formula  case  theory  shortest O-Pt bond length between adsorbate and surface [Å]
HCOOH adsorption complex on clean Pt(111)  molecularly adsorbed at 0.94 per nm²  rev-vdW-DF2  2.21